First-principles data

Q: What does a constant relaxation time in r2SCAN with spin-orbit coupling give for Cs2MgGe4 (F-43m) (temperature: 300, doping: 20)?
A: The Seebeck coefficient with 10²⁰ electrons per cm³ at 300 K from the bands alone is -91 μV/K and the Seebeck coefficient with 10²⁰ holes per cm³ at 300 K from the bands alone is 375 μV/K.

Task: estimate the a constant relaxation time in r2SCAN result for K2CuP (Cmcm) (temperature: 300, doping: 20).
Answer: Seebeck coefficient with 10²⁰ electrons per cm³ at 300 K from the bands alone -73 μV/K and Seebeck coefficient with 10²⁰ holes per cm³ at 300 K from the bands alone 247 μV/K

Q: What does a constant relaxation time in r2SCAN give for CsInBiSb (Pc) (temperature: 300, doping: 20)?
A: The Seebeck coefficient with 10²⁰ electrons per cm³ at 300 K from the bands alone is -92 μV/K and the Seebeck coefficient with 10²⁰ holes per cm³ at 300 K from the bands alone is 85 μV/K.

Task: estimate the a constant relaxation time in r2SCAN with spin-orbit coupling result for LiZrRhPb (F-43m) (temperature: 300, doping: 20).
Answer: Seebeck coefficient with 10²⁰ electrons per cm³ at 300 K from the bands alone -321 μV/K and Seebeck coefficient with 10²⁰ holes per cm³ at 300 K from the bands alone 314 μV/K